| formula | symmetry | theory | result |
|---|---|---|---|
| LiUF4 (lithium uranium fluoride) | C2/c | r2SCAN+U | nearest neighbours (Li–F) 1.89 Å; nearest neighbours (U–F) 2.40 Å |
| Ca2InGaO5 (calcium indium gallium oxide) | Cmc21 | r2SCAN meta-GGA | nearest neighbours (Ga–O) 1.83 Å; nearest neighbours (In–O) 2.14 Å; nearest neighbours (Ca–O) 2.31 Å |
| Pd9Cu2Sb (palladium copper antimonide) | P4/mmm | r2SCAN meta-GGA | nearest neighbours (Pd–Cu) 2.68 Å; nearest neighbours (Pd–Pd) 2.69 Å; nearest neighbours (Pd–Sb) 2.80 Å |
| Nb-Ru-Sn compound Nb5Ru6Sn | Immm | r2SCAN meta-GGA | nearest neighbours (Nb–Ru) 2.65 Å; nearest neighbours (Ru–Sn) 2.67 Å |
| CuScSnS3 (copper scandium tin sulfide) | Cmc21 | r2SCAN meta-GGA | nearest neighbours (Cu–S) 2.27 Å; nearest neighbours (Sc–S) 2.57 Å; nearest neighbours (Sn–S) 2.64 Å |
| Ca2Rh3Si | R-3m | r2SCAN meta-GGA | nearest neighbours (Rh–Si) 2.51 Å; nearest neighbours (Ca–Rh) 2.87 Å |
| L21 AlVNi2 | - | r2SCAN meta-GGA | nearest neighbours (Ni–Al) 2.49 Å; nearest neighbours (Ni–V) 2.49 Å |
| potassium calcium bromide | Cmcm | r2SCAN+rVV10 | nearest neighbours (Ca–Br) 2.85 Å; nearest neighbours (K–Br) 3.24 Å |
| Ti3Ni3PdAs4 | Pm | r2SCAN meta-GGA | nearest neighbours (Ni–As) 2.31 Å; nearest neighbours (Pd–As) 2.45 Å; nearest neighbours (Ti–As) 2.51 Å |
| indium oxyfluoride | P41212 | r2SCAN meta-GGA | nearest neighbours (In–O) 2.06 Å; nearest neighbours (In–F) 2.23 Å |
| AgPbF6 | P-1 | r2SCAN meta-GGA | nearest neighbours (Pb–F) 2.02 Å; nearest neighbours (Ag–F) 2.10 Å |
| TiNi14Si (titanium nickel silicide) | P4/mmm | r2SCAN meta-GGA | nearest neighbours (Ni–Ni) 2.44 Å; nearest neighbours (Ni–Si) 2.47 Å; nearest neighbours (Ti–Ni) 2.48 Å |